Computed values

Cs₃Tl₂GaO₆ (C2/m, monoclinic); GGA-PBEsol; bulk modulus K 88 GPa
ordered Zr₀.₅Ti₁.₅N (Amm2, orthorhombic); GGA-PBEsol; bulk modulus K 208 GPa
AgAuTe (C2/m, monoclinic); GGA-PBEsol; bulk modulus K 38 GPa
Sn₂SiN₄ (Imma, orthorhombic); PET-OMAD-S+D3(BJ) (machine-learned potential); bulk modulus K 213 GPa
LaPd3In2 (P63/mmc); HSE06 hybrid DFT; bulk modulus K 97 GPa
Ta₂NbP₃ (R32, rhombohedral); PET-OMAD-S (machine-learned potential); bulk modulus K 191 GPa
Ba2SnPb3Te6 (Cm); PET-MAD-S 1.6 (machine-learned potential); bulk modulus K 37 GPa
Zr3NO (R-3); MACE-MPA-0 (machine-learned potential); bulk modulus K 188 GPa
Mg2Co4AsP3 (Amm2); GGA-PBEsol; bulk modulus K 153 GPa
VMoSi₂Ge₂ (Aem2, orthorhombic); HSE06 hybrid DFT; bulk modulus K 191 GPa
Ba₂SnBiO₆ (Fm3̄m, cubic); GGA-PBEsol; bulk modulus K 133 GPa
Li6P2Te3Se5 (P1); r2SCAN meta-GGA; bulk modulus K 25 GPa
Ta₂NbWC₄ (R3m, rhombohedral); GGA-PBEsol; bulk modulus K 349 GPa
Pt5Ni4 (C2/m); GGA-PBEsol; bulk modulus K 253 GPa
CoNi₂Pt₂Pd (I4̄m2, tetragonal); EAM (force field); bulk modulus K 214 GPa
CsZn₂BO₃Cl₂ (R32, rhombohedral); PBEsol+D3; bulk modulus K 37 GPa